DFT results

Compound; Space group; System; Method; Remark; Atomic volume [Å3/atom]
Mn2FeAl; No. 123; -; DFT-HSE06; doubtful: it relaxed to a cell whose proportions differ from the given one's by over 8%; 15.0
K2NaIrH6; No. 225; (110) biaxial strain, ε = -1.6%; DFT-PBEsol; -; 12.5